Computed values

orthorhombic Cu2SnTe3 [Cmc21] by r²SCAN => formation energy -0.2 eV per atom [expt.: Cu2SnTe3 (phase not stated): formation enthalpy = -118.7 kJ/mol, or -0.205 eV/atom (298 K, EMF)]